Q: What does r2SCAN give for CdGe$_2$P$_2$ (space group P1)?
A: The net magnetization is 0.00 Bohr magnetons per atom.

Q: What does r2SCAN give for NaCuSiF$_6$ (space group P$\bar{3}$1c)?
A: The net magnetization is 0.00 Bohr magnetons per atom.

Q: What does PBE give for TaSi2N4 (space group P-6m2)?
A: The net magnetization is 0.00 Bohr magnetons per atom.

Task: estimate the r2SCAN result for SrY$_2$ThO$_6$ (space group P3m1).
Answer: net magnetization 0.00 Bohr magnetons per atom

Q: What does r2SCAN give for Co2NbIn (space group Fm-3m)?
A: The net magnetization is 0.50 Bohr magnetons per atom.

Q: What does r2SCAN+D3 give for ZrNI (space group Cmcm)?
A: The net magnetization is 0.00 Bohr magnetons per atom.

Q: What does r2SCAN+U give for Li$_2$AlCrO$_4$ (space group R$\bar{3}$m)?
A: The net magnetization is 0.00 Bohr magnetons per atom.

Task: estimate the r2SCAN result for TiMo$_2$Al (space group Fm$\bar{3}$m).
Answer: net magnetization 0.23 Bohr magnetons per atom

Q: What does r2SCAN give for Ca$_3$Mg$_3$Sb$_4$ (space group R$\bar{3}$m)?
A: The net magnetization is 0.00 Bohr magnetons per atom.

Q: What does PBE give for Sr$_2$MnP$_2$ (space group Ibam)?
A: The net magnetization is 0.00 Bohr magnetons per atom.

Q: What does r2SCAN+U give for FeOF (space group Pbca)?
A: The net magnetization is 0.00 Bohr magnetons per atom.

Q: What does r2SCAN+rVV10 give for K$_2$TlVO$_4$ (space group I$\bar{4}$2m)?
A: The net magnetization is 0.00 Bohr magnetons per atom.